## PtAg₃ intermetallic (Pm3̄m)
DFT (r2SCAN) results
remark: doubtful
N(E) within ~0.2 eV of EF: 0.256 states/eV per atom